First-principles data

With LAK + Landauer transport, we obtain for the bcc Mo Σ13(431)[-111] symmetric tilt GB with Al solute (replacing Mo, 0.99 solute atoms per nm²) (remark: the same calculation in r2SCAN missed its lab check on pure metals' clean boundaries; may not be converged) a RA_doped − RA_clean of 0.079 fΩ m², a specific resistance of 0.942 fΩ m², an average reflection probability R of 51.8 % and a Landauer conductance per unit cross-sectional area of 0.5497 ×10¹⁵ S/m².
With LDA + Landauer transport, we obtain for Mn at the (10-11)[1-210] symmetric tilt grain boundary in hcp Ru (substituting for Ru, 7.6 solute atoms per nm²) (remark: the same calculation in r2SCAN missed its lab check on pure metals' clean boundaries; the functionals differ widely on the added resistance; what a magnetic solute adds depends strongly on the functional; the functionals differ on the solute's moment; may not be converged; its magnetic state is unsure) a RA_doped − RA_clean of 0.033 fΩ m², a specific resistance of 0.315 fΩ m², an average reflection probability R of 33.8 % and a Landauer conductance per unit cross-sectional area of 1.073 ×10¹⁵ S/m².
With r2SCAN + Landauer transport, we obtain for Si at the Σ5 (210)[001] symmetric tilt grain boundary in fcc Cu (replacing Cu, 3.5 solute atoms per nm²) (remark: this method missed its lab check on pure metals' clean boundaries; the solute changed the boundary's structure; may not be converged) a RA_doped − RA_clean of 0.227 fΩ m², a specific resistance of 0.368 fΩ m², an average reflection probability R of 29.9 % and a Landauer conductance per unit cross-sectional area of 0.8115 ×10¹⁵ S/m².